DFT results

parallel bilayer of GaSe-type AlSe on HfSe2 in AbC CaaC stacking, anion positions in capital letters, lowest plane first, strained to remove the lattice mismatch / rev-vdW-DF2 (remark: not checked against measurements; sensitive to the choice of valence shells) / energy relative to AbC AbbA stacking 76.06 meV per unit cell / perpendicular distance between facing atomic planes of neighbouring layers 3.735 Å
a parallel bilayer of GaSe-type InS on ZrSe2 in AbC CaaC stacking, sites lettered from the bottom, anions in capitals, strained to a common lattice / HSE06-D3(BJ) on r2SCAN+rVV10 geometries (remark: not checked against measurements; sensitive to the layer spacing, which this method didn't relax) / energy relative to AbC AbbA stacking 129.39 meV per unit cell